Simulation summary

Within vdW-DF-C09, the (110) surface of HfTiMoNi [P4mm] (11.2 Å film) is found to have a work function of 3.91 eV.